cluster-model (Si10, H-capped, (100)-like) edge Si(OH)2-Si bond under oxidation by H2O2 with HCl in aqueous solution, 3 further explicit waters, etchant at 1 mol/L, its parts already together, multistep oxidation | PBE0-D3(BJ)/SMD//B3LYP-D4 (remark: this method missed its lab check) | activation free energy at 25 °C (largest rise from the reactants or any earlier minimum): 82.0 kJ/mol | common logarithm of the transition-state theory (TST) rate per bond per second with 1 molar pre-associated etchant at 25 °C: -1.6
the aqueous cleavage of the Ge-Ge bond of Ge(GeH3)(OH)2-GeH3 (a cluster model of germanium) by F⁻, 6 further explicit waters, etchant at 1 mol/L, an alternative to the lowest path found, direct path with no adduct | r2SCAN-D4/SMD//B3LYP-D4 (remark: this method missed its lab check; ωB97M-V's barriers for Ge and SiGe are far above those from measured etch rates) | activation free energy at 25 °C (largest rise from the reactants or any earlier minimum): 102.2 kJ/mol
aqueous cleavage of the Si-C bond of SiF3-CH=CH2 (a cluster model of a low-k film, as made or after a plasma) by acid hydrolysis with H3O⁺, 3 further explicit waters, etchant at 1 mol/L, an alternative to the lowest path found, associative path | LC-ωPBE-D3(BJ)/SMD//B3LYP-D4 (remark: this method missed its lab check; probably too high, as the hydronium must stay beside the bond) | activation free energy at 25 °C (largest rise from the reactants or any earlier minimum): 148.8 kJ/mol
breaking of the germanium-oxygen (Ge-O) bond of the SiGe model cluster Ge(SiH3)3-OH by OH⁻ in water, 3 further explicit waters, etchant at 1 mol/L, associative path | ωB97M-V/C-PCM//B3LYP-D4 (remark: this method missed its lab check) | activation free energy at 25 °C (largest rise from the reactants or any earlier minimum): 28.3 kJ/mol | log10 of the per-bond transition state theory rate in s⁻¹ at 25 °C in 1 M etchant: 7.8
aqueous GeH2(SiH3)-SiH3 + HF reaction (Ge–Si cleavage, SiGe cluster model), 6 further explicit waters, etchant at 1 mol/L, direct path with no adduct | LC-ωPBE-D3(BJ)/SMD//B3LYP-D4 (remark: this method missed its lab check; ωB97M-V's barriers for Ge and SiGe are far above those from measured etch rates) | activation free energy at 25 °C (largest rise from the reactants or any earlier minimum): 179.2 kJ/mol | log10 of the per-bond transition state theory rate in s⁻¹ at 25 °C in 1 M etchant: -18.6
oxidative attack of the aqueous HO2⁻ ion on the Ge–Si bond of Ge(OSiH3)3-SiH3 (a model cluster for SiGe covered by its native oxide), 3 further explicit waters, etchant at 1 mol/L, multistep oxidation | PBE0-D3(BJ)/SMD//B3LYP-D4 (remark: this method missed its lab check; another path, with a much lower barrier, may be taken instead; ωB97M-V's barriers for Ge and SiGe are far above those from measured etch rates) | Gibbs free energy barrier at 25 °C (largest rise from the reactants or any preceding minimum, including off-path minima): 54.9 kJ/mol | log10 of the per-bond transition state theory rate in s⁻¹ at 25 °C in 1 M etchant: 3.2
the aqueous cleavage of the Ti-O bond of Ti(OH)3-OTi(OH)3 (a cluster model of TiO2) by acid hydrolysis with H3O⁺, 3 further explicit waters, etchant at 1 mol/L, hydrolysis | r2SCAN-D4/SMD//B3LYP-D4 (remark: this method missed its lab check; the metal has fewer neighbors than in many solids, so may react far more easily than its film; the metal may hold too few waters; ωB97M-V's barriers on metals are below measured ones; forms with a further bridge, which can be much lower, were left out) | activation free energy at 25 °C (largest rise from the reactants or any earlier minimum): 49.5 kJ/mol | log10 of the per-bond transition state theory rate in s⁻¹ at 25 °C in 1 M etchant: 4.1
aqueous cleavage of the Ge-Ge bond of GeH3-GeH3 (a cluster model of germanium) by HF2⁻ with NH4⁺, 3 further explicit waters, etchant at 1 mol/L, its parts already together, an alternative to the lowest path found, direct path with no adduct | r2SCAN-D4/SMD//B3LYP-D4 (remark: this method missed its lab check; rough, as a constrained structure stands in for a saddle; ωB97M-V's barriers for Ge and SiGe are far above those from measured etch rates) | activation free energy at 25 °C (largest rise from the reactants or any earlier minimum): 148.2 kJ/mol